DFT results

Formula & Case & Functional & Remark & Result \\
\hline
(Al, Nb) co-doped CaTiO3 perovskite (1 Al and 1 Nb on Ti sites per 8 f.u.) & lowest arrangement found, stress-free, space group P-1, pseudocubic axes a ≤ b ≤ c, single domain at 0 K and fixed strain & PBEsol & the same calculation in r2SCAN+rVV10 missed its lab check; a very soft mode makes the permittivity uncertain along one axis; functionals disagree over twofold along one direction; r2SCAN+rVV10 overestimates undoped CaTiO3's permittivity & mean static permittivity 327; static permittivity along a 252; static permittivity along b 327; static permittivity along c 402 \\
Ta-doped monoclinic HfO2 (P21/c) with 12.5% of cation sites doped and charge-compensating cation vacancies on 3.12% of cation sites & stress-free, Hf27Ta4O64 SQS supercell, one configuration & PBEsol & - & mean static permittivity (at fixed strain) 19.0; lowest principal static permittivity (at fixed strain) 15.6; middle principal static permittivity (at fixed strain) 19.9; highest principal static permittivity (at fixed strain) 21.4 \\
Al,F-codoped polar orthorhombic HfO2 (Pca2₁) with Al on 3.12% of cation sites and F on 1.56% of anion sites & stress-free, Hf31AlO63F SQS supercell, one configuration & r²SCAN+rVV10 & - & mean static permittivity (at fixed strain) 20.8; static permittivity along the long axis a (at fixed strain) 18.3; static permittivity along b (at fixed strain) 22.5; static permittivity along the polar axis c (at fixed strain) 21.7 \\
anatase-structured TiO2–HfO2 ordered as a (001) superlattice & 3 and 1 cation planes in turn, stress-free, space group P-421m, the ideal anatase cell's axes a ≤ b, single domain at 0 K and fixed strain & LDA & the same calculation in r2SCAN+rVV10 missed its lab check; functionals disagree on whether it's polar & mean static permittivity 474; static permittivity normal to the layers 19.6; static permittivity along a 700; static permittivity along b 700; static permittivity along c 19.6 \\
Ba-doped tetragonal (P42/nmc) Hf0.5Zr0.5O2 with Ba on 3.12% of cation sites and compensating vacancies on 1.56% of O sites & in-plane lattice fixed to the polar phase's (111) plane at -2% biaxial strain, most stable orientation of this phase, one Zr16Hf15BaO63 special quasirandom structure & LDA & the same calculation in r2SCAN+rVV10 missed its lab check; the tetragonal cell is distorted, and is tetragonal only on average & mean static permittivity (at fixed strain) 29.2; static permittivity normal to the film (at fixed strain, with its fourfold axis at about 55° to the film's normal) 31.6; lowest principal static permittivity (at fixed strain) 22.6; middle principal static permittivity (at fixed strain) 31.4; highest principal static permittivity (at fixed strain) 33.4 \\
Al-doped tetragonal (P42/nmc) Hf0.5Zr0.5O2 with Al on 6.25% of cation sites and compensating vacancies on 1.56% of O sites & in-plane lattice fixed to the polar phase's (001) plane at -2% biaxial strain, most stable orientation of this phase, one Hf15Zr15Al2O63 special quasirandom structure & r²SCAN+rVV10 & this method missed its lab check; functionals disagree widely & mean static permittivity (at fixed strain) 39.2; static permittivity normal to the film (at fixed strain, with its fourfold axis in the film's plane) 54.3; lowest principal static permittivity (at fixed strain) 18.4; middle principal static permittivity (at fixed strain) 43.7; highest principal static permittivity (at fixed strain) 55.5 \\
monoclinic P21/c ZrO2 co-doped with Al (9.38%) and V (9.38%) on the cation sublattice & stress-free, Zr26Al3V3O64 SQS supercell, one configuration & r2SCAN & - & mean static permittivity (at fixed strain) 21.6; lowest principal static permittivity (at fixed strain) 17.0; middle principal static permittivity (at fixed strain) 22.9; highest principal static permittivity (at fixed strain) 24.9 \\
8-formula-unit anatase TiO2 cell containing 1 Ba_Ti and 2 F_O & stress-free P-42m cell, most stable atomic arrangement found, axes from the ideal anatase lattice (a ≤ b), evaluated for a single domain at 0 K with strain clamped & r²SCAN+rVV10 with PBEsol's Born charges and ε∞ & this method missed its lab check & mean static permittivity 39.7; static permittivity along a 47.5; static permittivity along b 47.5; static permittivity along c 24.0 \\